Calculations on an isolated pair of neutral Si and K atoms (lowest electronic state found, relative to the separate atoms) with scalar-relativistic ωB97M-V (remark: not checked against measurements) yield an interaction energy (1.6 Å apart) of 8.030 eV, an interaction energy (1.8 Å apart) of 4.056 eV, an interaction energy (2 Å apart) of 1.962 eV, an interaction energy (2.2 Å apart) of 0.588 eV, an interaction energy (2.4 Å apart) of -0.520 eV and an interaction energy (2.6 Å apart) of -1.129 eV.
With a collision-limit estimate on CCSD(T)//PBE0-D3(BJ), we obtain for the gas-phase reaction ZrEt(NMe2)3 → ZrEt(NMe2)2 + NMe2 (remark: not checked against measurements) a log10 of an upper bound on the high-pressure rate constant in s⁻¹ (200 °C) of -22.7, a log10 of an upper bound on the high-pressure rate constant in s⁻¹ (300 °C) of -15.3 and a log10 of an upper bound on the high-pressure rate constant in s⁻¹ (400 °C) of -10.1.
With r²SCAN, we obtain for wurtzite AlN co-doped with Mg (25% of cation sites) and Ta (12.5% of cation sites) ((0001) film at +2% biaxial strain, one quasi-random Al30Mg12Ta6N48 cell) (remark: the same calculation in HSE06 missed its lab check) a calculated band gap (counting any defect levels) of 2.04 eV.
Calculations on Cu/α-Al₂O₃(0001) (single adatom, clean surface) (unreacted with the surface) with rev-vdW-DF2 (remark: the same calculation in r2SCAN+rVV10 missed its lab check) yield a binding energy against the free atom (positive if bound) of 1.07 eV.
With DFT-LDA, we obtain for a 5-layer stack of WSe2 in AbA CaC AcA CbC BcB stacking (sites lettered from the bottom, anions in capitals) (remark: not checked against measurements) a valence band maximum relative to the vacuum above of -5.103 eV and a conduction band minimum relative to the vacuum above of -4.152 eV.
With HSE06-D3(BJ) on r2SCAN+rVV10 geometries, we obtain for a bilayer of H-WSTe (S-W-Te from the bottom) on MoSe2 in AbA AbA stacking (sites lettered from the bottom, anions in capitals, strained to a common lattice) (remark: not checked against measurements) an electrostatic potential step (vacuum above minus below) of 1492.3 mV.
With HSE06 on r2SCAN geometries, we obtain for an O atom (bonded to 2 In and 1 Ga; 2.76 Å from the defect) at interstitial H (charge -1; as H on metal; nearest metals In at 1.8 Å, In at 2.1 Å, In at 3.1 Å, In at 3.5 Å and In at 3.7 Å) in a-In-Ga-O (cation ratio In:Ga = 3:1) (remark: such values missed their lab check; a learned potential made the glass; usually not the lowest form at this charge) a quadrupole coupling C_Q of ¹⁷O of 5.67 MHz.
Calculations on the gas-phase reaction GaCl2(OSiH3) → GaCl2 + OSiH3 with PBE0-D3(BJ) yield a Ga-O distance to the leaving ligand in the reactant of 1.747 Å, a total Wiberg-Mayer bond order to the leaving ligand of 0.84, a relaxed force constant of the bond that breaks of 409 N/m, a Bader charge on the leaving ligand in the reactant of -0.63 e and an electronic dissociation energy to unrelaxed fragments of 423 kJ/mol.
Calculations on one W adatom on free-standing monolayer h-BN with a tetravacancy (one N and its three neighbours removed) whose 6 rim atoms each hold one H with rev-vdW-DF2 on r2SCAN+rVV10 geometries (remark: the same calculation in r2SCAN+rVV10 missed its lab check) yield a binding energy (at its deepest site, against the free atom, positive if bound) of 0.41 eV, an energy relative to the free atom (at the transition state for passing through) of 0.27 eV, an energy relative to an adatom on the pristine sheet (at its deepest site) of -0.07 eV and an energy relative to an adatom on the pristine sheet (at the transition state for passing through) of 0.62 eV.
Calculations on the reaction AlH3(N(CH3)3)* → AlH3* + N(CH3)3* on Al-terminated RuAl(100) precovered with 14.9 Al per nm² (1.07 nm² cell) with harmonic transition-state theory on rev-vdW-DF2 (remark: this method missed its lab check on clean surfaces' barriers; a bond is so stretched that an adsorbate may be little more than its pieces; an adsorbed state may be short-lived; the barrier may be far too high, as the path may not begin at the reactant's lowest pose; the layer is metastable; only an estimate, as no saddle converged; may be too fast, as any rise to the separated fragments isn't counted) yield a log10 of the forward rate constant in s⁻¹ (200 °C) of 7.5, a log10 of the forward rate constant in s⁻¹ (300 °C) of 8.6 and a log10 of the forward rate constant in s⁻¹ (400 °C) of 9.4.
With PBE0-D3(BJ), we obtain for the gas-phase reaction WOCl4 → WCl4 + O a W-O distance to the leaving ligand in the reactant of 1.662 Å, a total Wiberg-Mayer bond order to the leaving ligand of 1.98, a relaxed force constant of the bond that breaks of 1019 N/m, a Bader charge on the leaving ligand in the reactant of -0.75 e and an electronic dissociation energy to unrelaxed fragments of 743 kJ/mol.
With a collision-limit estimate on ωB97M(2)//PBE0-D3(BJ), we obtain for the gas-phase reaction RhCp(vtms)(CO) → RhCp(vtms) + CO (vtms: vinyltrimethylsilane) (remark: not checked against measurements) a log10 of an upper bound on the high-pressure rate constant in s⁻¹ (200 °C) of -0.8, a log10 of an upper bound on the high-pressure rate constant in s⁻¹ (300 °C) of 2.5 and a log10 of an upper bound on the high-pressure rate constant in s⁻¹ (400 °C) of 4.7.
With PBEsol (partly with r2SCAN force constants) + T-matrix, we obtain for Hg on Ga's site in wurtzite GaN [P63mc] (charge -1) (remark: not checked against measurements; the defect's scattering is probably a little low; a weak resonance can come from the cell's size; from a small supercell, whose images affect the defect strongly) a resonant phonon-scattering frequency of 2.0 THz.
With r²SCAN, we obtain for the Hf-O pair (HfSi–ON) in β-silicon nitride (charge -3, C1 but nearly Cs symmetry, atom: the defect's O, with 1 Si and 1 Hf as neighbours) a bond angle Si-O-Hf of 129 degrees.
With HSE06 on r2SCAN geometries, we obtain for a Zn atom (bonded to 4 O; 3.73 Å from the defect) at an O vacancy holding two H (charge 0; as two H on metals; the missing O was bonded to 3 In; nearest metals In at 2.0 Å, In at 2.4 Å, In at 2.5 Å, In at 2.6 Å and In at 3.1 Å) in amorphous In-Ga-Zn oxide (In:Ga:Zn = 5:1:6) (remark: such values missed their lab check; a learned potential made the glass; includes a lasting rearrangement of the glass) a quadrupole coupling C_Q of ⁶⁷Zn of 16.5 MHz.
Calculations on the etch step (*O)Si(OH)3 + H2O(g) → *OH + Si(OH)4(g) (H2O breaking the last Si-O back bond, with a neighbouring group of the surface as the proton's relay; once the site has reacted with 2 H2O) on α-cristobalite SiO2(101) with 4.9 single silanols per nm² (1.63 nm² cell) with HSE06-D3(BJ)//r2SCAN+rVV10 with a CCSD(T) cluster correction (remark: not checked against measurements) yield an adsorption energy before reaction (negative if bound) of -0.65 eV, a reaction energy (from the separated reactants to the separated products) of 0.84 eV, a reaction energy (from the separated reactants to the adsorbed products, before desorption) of -0.35 eV and a desorption energy of the gaseous product of 1.19 eV.
With CCSD(T)//ωB97X-D3(BJ), we obtain for the gas-phase ion-pair formation e⁻ + AlH(PH3) → Al(PH3)⁺ + H⁻ + e⁻ (remark: not checked against measurements) a thermochemical threshold energy at 0 K of 7.69 eV.
Calculations on wurtzite AlN co-doped with Ca (16.7% of cation sites) and Zr (16.7% of cation sites) ((0001) film at -2% biaxial strain, one quasi-random Al32Ca8Zr8N48 cell) with r2SCAN+rVV10 yield a mean Born effective charge of N (perpendicular to c) of -2.76 e and a mean Born effective charge of N (along c) of -2.85 e.
Calculations on the gas-phase dissociation FeH(CO)⁻ → Fe(CO)⁻ + H with ωB97M-V//ωB97X-D3(BJ) (remark: not checked against measurements; spin-contaminated) yield a dissociation energy at 0 K of 3.15 eV.
With r2SCAN+rVV10, we obtain for an isolated Ru adatom on Cu(100) with 25% Ir in the top layer (remark: not checked against measurements; the adatom is metastable, as it's lower once it enters or rearranges the surface; the added element's arrangement is assumed) a hopping diffusion barrier in the easiest direction of 1.019 eV and a barrier for exchange with a surface atom of 0.567 eV.
With rev-vdW-DF2, we obtain for *CH₂C(C)CH₂ → *CH₂C(C)CH + *H over Ru(0001) a C-H distance in the transition state (breaking bond) of 1.65 Å, a magnitude of the transition state's imaginary frequency (rigid slab) of 827 cm-1, a net Bader charge on the adsorbate in the transition state of -0.83 e and a zero-point correction to the forward barrier of -0.16 eV.
Calculations on the reaction TiCl4 → TiCl3* + Cl* (dissociative adsorption) on adsorbate-free W(110) (1.13 nm² cell) with RPBE//r2SCAN+rVV10 (remark: not checked against measurements) yield a reaction energy (from the separated reactants to the product, at the best site found) of -1.79 eV.
Calculations on a surface Si atom (bonded to 4 Ni and Si, and to Si of the adsorbate; 0.1 Å above the adsorbate-free surface's top heavy atom; one of 2 alike) beside reacted SiH3 (split into SiH2 (on Ni and Si) and H (on Si)) on bare NiSi (010) substrate (Pnma axes, b < a, c) (coverage 0.89 per nm²) with r2SCAN ΔSCF on r2SCAN+rVV10 geometries (remark: its lab check passed, but had no case like this; the thin slab distorts; the surface is metastable, as it has a lower form; other products may be lower) yield a core-level Si 2p3/2 binding energy (from the Fermi level, calibrated to one measured line) of 98.98 eV, a core-level Si 2p3/2 binding-energy shift (relative to the substrate's own line) of -0.59 eV, an initial-state part of the Si 2p3/2 shift (relative to the substrate's own line) of -0.58 eV and a final-state (screening) part of the Si 2p3/2 shift (relative to the substrate's own line) of -0.01 eV.
With PBEsol ΔSCF on HSE06 geometries, we obtain for an O atom (bonded to 1 Zn at 1.99 Å and 2 Hf at 1.99 to 2.14 Å; at the interface) in a stack of amorphous HfO2 on amorphous InGa3Zn2O8 (remark: atoms' shifts narrowly missed their lab check; one small model of the interface) a core-level O 1s binding-energy shift (relative to the mean line inside the amorphous InGa3Zn2O8) of -0.77 eV, an initial-state part of the O 1s shift (relative to the mean line inside the amorphous InGa3Zn2O8) of -0.72 eV and a final-state (screening) part of the O 1s shift (relative to the mean line inside the amorphous InGa3Zn2O8) of -0.05 eV.
Calculations on polar orthorhombic (Pca21) ZrO₂ with Si on 6.25% of the cation sites ((001) film at -2% biaxial strain, one quasi-random Zr30Si2O64 cell, single domain, axis 1 the long one and 3 along the polarization as counted from fluorite) with r2SCAN+rVV10 (remark: not checked against measurements) yield an elastic constant C11 of 370 GPa, an elastic constant C22 of 388 GPa, an elastic constant C33 of 413 GPa, an elastic constant C23 of 144 GPa, an elastic constant C13 of 125 GPa and an elastic constant C12 of 164 GPa.
With DD-PBE0 on HSE06 geometries, we obtain for the Si-vacancy pair (SiZn–VZn) in wurtzite zinc oxide [P6₃mc, no. 186] (charge +1, spin 1/2, about C1 symmetry, nucleus: O with 3 Zn at 2.00 to 2.01 Å, with the most spin) an isotropic ¹⁷O hyperfine coupling a of -52.8 MHz, an axial ¹⁷O hyperfine coupling b (A∥ = a + 2b) of -125 MHz, a quadrupole coupling eQVzz/h of ¹⁷O of -13.1 MHz and a net spin on the atom (in its Voronoi cell) of 0.854 electrons.
With ωB97M-V//ωB97X-D3(BJ), we obtain for gaseous Sn(OAc)⁻ (triplet, rearranged, anion of: (acetato)tin) (remark: the singlet is spin-contaminated, so the true gap is probably about twice this) an electronic energy of the singlet relative to the triplet of 0.18 eV.
Calculations on an O atom (bonded to 1 Al at 1.84 Å, 1 Hf at 1.95 Å and 1 Ti at 2.07 Å; 1.3 Å outside the electrode's outer plane) in a stack of amorphous HfO₂ film with Ti₃AlC(001) top and bottom electrodes with LAK ΔSCF on r2SCAN geometries (remark: atoms' shifts narrowly missed their lab check; one small model of the interface; the stack's own moments are left out; the shift's zero is unsure by a few tenths of an eV) yield a core-level O 1s binding-energy shift (relative to the mean line 3 to 5.5 Å from the metal in the amorphous HfO2) of -0.65 eV.
Calculations on the 10-cation-layer free-standing (110) slab of NaCl-type AlN (Fm-3m) (bare) with HSE06 on r2SCAN+rVV10 geometries (remark: this method missed its lab check; the k-mesh can miss a band edge) yield an ionisation energy (from the bulk band edge, mean of both faces) of 5.81 eV.
Calculations on a Si atom (bonded to 4 O at 1.61 to 1.64 Å; 1.8 Å into the amorphous SiO2 from the Si/SiO2 interface at the channel's upper face) in a stack of ZrO2/SiO2 on Si(001) with HSE (remark: one small model of the interface) yield an intrinsic-atomic-orbital (IAO) charge of Si (ground state) of 1.83 e.
Calculations on Mo-site Zn (ZnMo) in 2H-molybdenum disulfide with HSE (remark: a further charge may be stable) yield a highest stable charge of 0.00 e.
Calculations on a stack of pseudomorphic Ge on Si0.25Ge0.75(001) (interface 1) with HSE (remark: this method missed its lab check) yield a valence band offset (VBM of Ge less that of Si0.25Ge0.75) of 0.23 eV.